DFT results

GaN₅Sr₆ (P6₃/mcm)
functional: r2SCAN shifted to the HSE06 gap
zero-frequency electronic refractive index: 2.28
optical dielectric constant: 5.18
real refractive index (589 nm): 2.56
birefringence in the long-wavelength limit: 0.119
birefringence at 589 nm: 0.135
photon energy at which the direct absorption coefficient reaches 1 μm⁻¹: 1.78 eV

ClO₄Tm₃ (Cmcm)
functional: r2SCAN shifted to the HSE06 gap
zero-frequency electronic refractive index: 1.86
optical dielectric constant: 3.46
real refractive index (589 nm): 1.89
birefringence in the long-wavelength limit: 0.015
birefringence at 589 nm: 0.016
V-number: 49

ZnInAsTe (R3m)
functional: r2SCAN+rVV10 shifted to the HSE06 gap
zero-frequency electronic refractive index: 3.08
optical dielectric constant: 9.51
real refractive index (589 nm): 3.44
birefringence in the long-wavelength limit: 0.022
birefringence at 589 nm: 0.005
photon energy at which the direct absorption coefficient reaches 1 μm⁻¹: 1.07 eV

F₈GdLi₂Nd (I4̄)
functional: r2SCAN shifted to the HSE06 gap
zero-frequency electronic refractive index: 1.47
optical dielectric constant: 2.16
real refractive index (589 nm): 1.47
birefringence in the long-wavelength limit: 0.015
birefringence at 589 nm: 0.016
V-number: 120

K₃LuO₈V₂ (P2₁/m)
functional: r2SCAN shifted to the HSE06 gap
zero-frequency electronic refractive index: 1.84
optical dielectric constant: 3.39
real refractive index (589 nm): 1.88
birefringence in the long-wavelength limit: 0.027
birefringence at 589 nm: 0.027
V-number: 30

O₄Rb₂U (I4/mmm)
functional: r2SCAN shifted to the HSE06 gap + spin-orbit coupling
zero-frequency electronic refractive index: 1.81
optical dielectric constant: 3.27
real refractive index (589 nm): 1.85
birefringence in the long-wavelength limit: 0.017
birefringence at 589 nm: 0.001
V-number: 26

C28H16Cu2F8N2O10 (P-1)
functional: r2SCAN+rVV10 shifted to the HSE06 gap
zero-frequency electronic refractive index: 1.69
optical dielectric constant: 2.86
real refractive index (589 nm): 1.72
birefringence in the long-wavelength limit: 0.289
birefringence at 589 nm: 0.313
V-number: 36

Pb2CdTeO6 (C2/c)
functional: r2SCAN shifted to the HSE06 gap
zero-frequency electronic refractive index: 2.23
optical dielectric constant: 4.95
real refractive index (589 nm): 2.30
birefringence in the long-wavelength limit: 0.014
birefringence at 589 nm: 0.018
V-number: 22

TlHfS2Cl (P21/m)
functional: r2SCAN+rVV10 shifted to the HSE06 gap
zero-frequency electronic refractive index: 2.51
optical dielectric constant: 6.32
real refractive index (589 nm): 2.74
birefringence in the long-wavelength limit: 0.224
birefringence at 589 nm: 0.359
photon energy at which the direct absorption coefficient reaches 1 μm⁻¹: 2.59 eV

Ag₈Ba₂Se₇ (Pmn2₁)
functional: r2SCAN shifted to the HSE06 gap
zero-frequency electronic refractive index: 2.86
optical dielectric constant: 8.20
real refractive index (589 nm): 3.59
birefringence in the long-wavelength limit: 0.281
birefringence at 589 nm: 0.576
photon energy at which the direct absorption coefficient reaches 1 μm⁻¹: 1.62 eV

Ba3SrCo4O12 (Pm)
functional: r2SCAN+U shifted to the HSE06 gap
zero-frequency electronic refractive index: 2.32
optical dielectric constant: 5.37
real refractive index (589 nm): 2.47
birefringence in the long-wavelength limit: 0.294
birefringence at 589 nm: 0.376
V-number: 10

Ba₂FO₃V (Pmmn)
functional: r2SCAN+U shifted to the HSE06 gap
zero-frequency electronic refractive index: 1.93
optical dielectric constant: 3.72
real refractive index (589 nm): 1.97
birefringence in the long-wavelength limit: 0.049
birefringence at 589 nm: 0.050
V-number: 29